trigonal ordered Hg0.375Zn0.625S0.625Se0.375 (No. 156), neutral Se_i, relative to the pure elements, supercell of 48 atoms by MS0 (remark: doubtful: it includes the strain energy of another functional's geometry) -> defect formation energy 1.23 eV
D022 Pd3Ta by GGA-PBEsol -> density of electronic states g(E) within roughly 0.4 eV on either side of the Fermi level 0.390 states/eV per atom
YbCoIn5 (P4/mmm), Sn substituting for In (12-fold site), 1 in 20 by GGA-PBEsol -> ΔE_sub -0.24 eV
Pt2Si (P31m), Pb substituting for Si (9-fold site), 1 in 9 by LDA -> density of electronic states g(E) within roughly 0.4 eV on either side of the Fermi level 0.190 states/eV per atom
orthorhombic ordered ScTiSi0.5Ge0.5 (No. 74) by MS-PBEl (remark: doubtful: it includes the strain energy of another functional's geometry) -> formation energy from the elements -0.71 eV/atom
W2MoN3 (P1), neutral W vacancy (site 3 of 3), 36-atom cell by MS-B86bl -> density of electronic states g(E) within roughly 0.4 eV on either side of the Fermi level 0.450 states/eV per atom
Ta3TiC4, (11-20) film, about 8 Å thick ({110} on the underlying cubic axes), with W for the outermost Ta by r²SCAN -> electron work function 4.43 eV
cubic Hf3NbRh12 (No. 229) by GGA-PBEsol -> formation energy from the elements -0.71 eV/atom
LiHFeAsO5 (P-1), P substituting for O (site 4 of 5), 1 in 20 by r²SCAN (remark: not the ground state) -> total magnetization of the cell 19 μ_B, maximum local spin moment 4.119 μ_B
rocksaline MgMoN2, Te_Mo, 1 of 8 replaced by PET-MAD-S 1.6+D3(BJ) (machine-learned potential) -> ΔE_sub 7.55 eV
Ge, Cr_Ge, 1 of 54 replaced by r²SCAN (remark: doubtful: the moment doesn't fit the electron count, so bands are partly filled on this k-mesh) -> calculated HOMO-LUMO gap 0.000 eV
BaOsF6 (R-3m) by GGA-PBEsol -> volume 14.6 Å³ per atom
Ag2AsS3 (Imm2), (010) surface, 22.8 Å film by TASK -> density of electronic states g(E) within roughly 0.2 eV on either side of the Fermi level 0.327 states/eV per atom
Se6Sn2Zr, neutral Se_Sn in a sheet, 36-atom host supercell by r²SCAN -> calculated largest gap near E_F 0.734 eV, calculated HOMO-LUMO gap 0.734 eV
trigonal BiIn2Ni2 (No. 156), Pb_Bi, 1 of 6 replaced by r²SCAN+SOC (remark: doubtful: it includes the strain energy of another functional's geometry) -> ΔE_sub -0.27 eV
tetragonal LaO4V (No. 125), (100) surface plane, 8.6 Å thick layer by HSE06 -> E_vac − E_CBM 3.49 eV